First-principles data

Ti₂V₃Ni (#166)
functional: TM
V/N: 14.1 A^3/atom

RbPbTlBr₆ (#149)
functional: r2SCAN+rVV10
V/N: 38.4 A^3/atom

ordered Ru₂Ge₀.₅Si₀.₅ (#123)
functional: r2SCAN+rVV10
V/N: 14.9 A^3/atom

Sn₅SSe₂Te₂ (#160)
functional: HISS
V/N: 29.3 A^3/atom

ordered Sn₀.₅Ge₀.₅ (#216)
functional: LDA
V/N: 27.7 A^3/atom

NaAlPb₂O₆ (#146)
functional: HSE06
V/N: 12.1 A^3/atom

TaCuPtPd (#119)
functional: r2SCAN+SOC
V/N: 14.7 A^3/atom

BaYNO (#123)
functional: r2SCAN
V/N: 18.1 A^3/atom

ZrGa₇ (#225)
functional: HSE06
V/N: 17.9 A^3/atom

SbOBr (#129)
functional: vdW-DF-cx
V/N: 19.8 A^3/atom

AuAgCl₆ (#148), -1.5% biaxial strain in the (0001) plane
functional: LDA
V/N: 21.0 A^3/atom

Mg2PtAl (P63/mmc)
functional: HISS
V/N: 17.6 A^3/atom

NbVTa₂ (#225)
functional: r2SCAN
V/N: 16.9 A^3/atom

CdAu₅Ag₂ (#71)
functional: PBEsol
V/N: 17.1 A^3/atom

L12 AlCu3 (Pm-3m)
functional: rSCAN
V/N: 12.1 A^3/atom

Ba₄Ge₃O₁₀ (#139), +1.5% uniaxial strain along [110]
functional: rigid-ion Morse (force field)
V/N: 13.2 A^3/atom